Compound; Symmetry; Case; Functional; Remark; Result
Si(100)-(2×1), with one NH2 and one H on each dimer, and every NH2 on the same side of the row; -; reaction N-H* + GaMe3 → N-GaMe2* + CH4 (first ligand exchange), 1.18 nm² cell; r2SCAN+rVV10; -; "surface-normal dipole of the simulation cell at the TS minus that of the surface before reaction (positive outwards) -0.14 e Å; Hirshfeld charge at the TS geometry of the N atom taking part in the reaction -0.29 e; Hirshfeld charge at the TS geometry of the H atom taking part in the reaction 0.05 e; Hirshfeld charge at the TS geometry of the Ga atom taking part in the reaction 0.43 e; Hirshfeld charge at the TS geometry of the C atom taking part in the reaction -0.23 e; change in outward dipole moment per cell from the pre-reaction to the post-reaction surface (any gaseous product removed) -0.18 e Å"
a-HfO2/a-InGaZn4O7 interface with a nearby oxygen vacancy; -; 0.9 Å into the amorphous InGaZn4O7 from interface 2, total charge 0, reaction: the O vacancy + H2 → 2 H on its cations; HISS; "one path at one site in one model; an end point may not be fully relaxed; more than one step, with one saddle converged; not checked against measurements"; "forward energy barrier 0.51 eV; reverse reaction barrier 1.05 eV"
octafluorocyclobutane adsorbed on bare Cu2O(111); -; coverage 0.81 per nm², intact; r2SCAN+rVV10; the surface is metastable, as it has a lower form; "closest nonbonded contact between adsorbate F and surface Cu 2.60 angstrom; largest adsorption-induced change in C-F bond length 0.014 angstrom"
gaseous SiCl3(OAc)⁻; -; doublet, anion of: (acetato)trichlorosilane; ωB97X-D3(BJ); -; "smallest angle subtended at silicon by its chlorine and oxygen neighbours 91 °; maximum Cl–Si–O valence angle 167 °; bond angle ∠(O–Si–O) 76 °"
the aqueous cleavage of the Si-N bond of Si(OSiH3)(NH2)2-NHSiH3 (a cluster model of silicon oxynitride) by OH⁻; -; 3 further explicit waters, etchant at 1 mol/L, associative path; ωB97M-V/SMD//B3LYP-D4; this method missed its lab check; electronic energy of the exit-channel complex relative to the separated-reactant asymptote -99.1 kJ mol⁻¹
ruthenium monoaluminide; Pm-3m; relaxed (110)[001] shear, constant hydrostatic P = 4 GPa, stress and strain measured from the pressurized state; r²SCAN; "run without spin, though a magnetic state lies lower at the highest stress; past the first instability in r2SCAN"; "shortest interatomic distance d(Ru–Al) at the highest stress for pairs that were neighbours before straining 2.42 angstrom; max. Ru-Al interatomic distance at max. stress (zero-strain neighbor list) 2.98 angstrom; min. Ru-Ru distance at max. stress (neighbors defined at zero strain) 2.94 angstrom; longest Ru–Ru bond length at peak stress (bonds as defined in the unstrained crystal) 3.07 angstrom; min. Al-Al distance at max. stress (neighbors defined at zero strain) 2.94 angstrom; longest Al–Al bond length at peak stress (bonds as defined in the unstrained crystal) 3.07 angstrom"
single Ag adatom on a freestanding 1T-SnS2 monolayer; -; -; dielectric-dependent range-separated hybrid r2SCAN; "depends on the cell's size; such values missed their lab check"; "E(1+/0) - E_VBM 2.58 eV; E_CBM - E(1+/0) 1.00 eV; ε(+1/0) vs. vacuum -5.44 eV"
a (111) superlattice of perovskite SrTiO3 and SrZrO3; -; 1 and 1 cation planes in turn, stress-free, space group P21/c; r2SCAN+rVV10; not checked against measurements; "O contribution to the valence band maximum 0.96; CBM Ti fraction 0.73; CBM Zr fraction 0.18"
argutite (germanium(IV) oxide); -; germanium vacancy (V_Ge), charge -3, spin 1/2, about C1 symmetry, nucleus: O with 2 Ge at 1.77 Å, 2.78 Å from the atom with the most spin; DD-PBE0 on HSE06 geometries; -; "¹⁷O hyperfine coupling (A_xx + A_yy + A_zz)/3 -6.15 MHz; anisotropic part b of the ¹⁷O hyperfine interaction (A∥ = a_iso + 2b) -2.86 MHz; ¹⁷O NQCC -7.00 MHz; spin-up minus spin-down electron count in the atom's Voronoi cell 0.015 electrons"
pristine Cu(111); -; "reaction [C2H3O2]* + Hf(MeCp)2Me(OMe) → Me* + [C2H3O2]Hf(MeCp)2(OMe)* (Hf(MeCp)2Me(OMe) = methoxo(methyl)bis(methylcyclopentadienyl)hafnium) at a full inhibitor layer of acetic acid (bound by AcOH → C2H3O2* + ½ H2; 6.7 per nm²), supercell area 1.48 nm², p_gas = 10 Pa"; transition-state theory on r2SCAN+rVV10; "not checked against measurements; a higher saddle may lie on the way; a product has no bond to the surface, and might desorb; an unconfirmed saddle; with estimated vibrations"; "log10 of the net rate per site in s⁻¹ at 150 °C, for this reaction in the absence of competing ones -26.2; log10 of the net rate per site in s⁻¹ at 250 °C, for this reaction in the absence of competing ones -21.9; log10 of the net rate per site in s⁻¹ at 350 °C, for this reaction in the absence of competing ones -18.9"
clean CoSi2(111) surface with Si–Co–Si trilayer termination; -; N atom (bonded to 2 C and Zr) of intact adsorbed Zr(NEtMe)4, adsorbate coverage of 0.91 per nm²; RPBE ΔSCF on r2SCAN+rVV10 geometries; "not checked against measurements; the hole is probably overscreened in this small cell"; core-level N 1s binding-energy shift (relative to N bonded to 2 C and Zr in gaseous Zr(NEtMe)4, after adding the adsorbate-free surface's work function) 0.43 eV
otherwise H-passivated 4H-SiC(000-1) surface with bilayer-high steps; -; "reaction SiCl3CH3(g) → SiCl2CH3* + Cl* (dissociative adsorption; SiCl2CH3 goes to the C atom and Cl to the Si atom) at an atom of a step's edge and the lower terrace's nearest (bare Si and bare C), 2.62 nm² supercell"; rev-vdW-DF2//r2SCAN+rVV10; r2SCAN+rVV10 missed its lab check on barriers; "activation barrier relative to the adsorbed state 0.51 eV; apparent activation energy (TS relative to the separated reactants) -0.15 eV; activation energy of the reverse reaction 0.92 eV; overall energy barrier (largest rise from any state to a later one) 0.51 eV"